First-principles data

HSE06 run on HfZrO4 (P21), Pd on Hf's site, an ordered alloy, with the pure elements as reservoirs (remark: a hybrid suits this metal reservoir poorly; not checked against measurements) finished: defect formation enthalpy with the Fermi energy at midgap = 10.19 eV, most stable charge state with the Fermi level at midgap = -2 e, defect formation energy ΔH_D,q (q = +2, E_F = E_V) = 9.67 eV, defect formation energy ΔH_D,q (q = +1, E_F = E_V) = 10.36 eV, defect formation energy ΔH_D,q (q = 0, E_F = E_V) = 11.20 eV, defect formation energy ΔH_D,q (q = -1, E_F = E_V) = 13.18 eV
rev-vdW-DF2 with HSE06 band edges run on wurtzite CdSe (P6_3mc), erbium at the cadmium position, Δμ_i = 0 for all elements, relative to the elemental phases (remark: the guest's 4f shell is frozen; not checked against measurements) finished: defect formation enthalpy with the Fermi energy at midgap = -2.60 eV, most stable charge state with the Fermi level at midgap = 1 e
r2SCAN+rVV10 with HSE06 band edges run on GaAlSb2 (P-4m2), K on Ga's site, an ordered alloy, with the pure elements as reservoirs (remark: not converged with the cell's size; not checked against measurements) finished: defect formation enthalpy with the Fermi energy at midgap = 2.26 eV, most stable charge state with the Fermi level at midgap = 0.00 e
r2SCAN with HSE06 band edges run on C-type Dy2O3, niobium at the dysprosium position, substitutional 8a site bonded to 6 O, mean bond length at the site 2.28 Å, atoms exchanged with the pure elemental phases (remark: the guest's 4f shell is frozen; not checked against measurements) finished: defect formation enthalpy with the Fermi energy at midgap = 1.57 eV, most stable charge state with the Fermi level at midgap = 2 e